At the sX-LDA level, a neutral Y-on-Sb antisite in K₂YSbTe₄ [P2/m, #10] (calculated in a cell of 32 atoms) shows a theoretical largest energy gap near the Fermi level of 1.819 eV and a theoretical HOMO-LUMO energy gap ΔEHL of 1.819 eV.